At the transition-state theory on optB88-vdW//r²SCAN+rVV10 (no better than guessing on published processes) level, the initial uptake of bis(cyclopentadienyl)ruthenium after the inhibitor bis(dimethylamino)dimethylsilane (100 Pa; a full layer wherever it stays) on clean TiN(100) vs. amorphous Si₃N₄ (4.3 NH₂/nm², 4.3 NH/nm²) (precursor pressure at the surface 10 Pa) (remark: r2SCAN+rVV10 missed its lab check on sticking probabilities; first steps on ideal surfaces, not a film's selectivity; one patch of a glass that a learned potential made; the limits are for a further step that takes 1 s or no time; the slab has a lower form; this approach missed its lab check on selectivity; uptake on TiN(100) is rough) shows a lower-bound log₁₀ uptake-rate ratio, TiN(100)/Si₃N₄, at 150 °C of 5.1, a lower-bound log₁₀ uptake-rate ratio, TiN(100)/Si₃N₄, at 250 °C of 4.3, a lower-bound log₁₀ uptake-rate ratio, TiN(100)/Si₃N₄, at 350 °C of 7.7, an upper bound of the log10 uptake-rate ratio of TiN(100) to Si₃N₄ at 150 °C of 8.1, an upper bound of the log10 uptake-rate ratio of TiN(100) to Si₃N₄ at 250 °C of 6.7 and an upper bound of the log10 uptake-rate ratio of TiN(100) to Si₃N₄ at 350 °C of 10.7.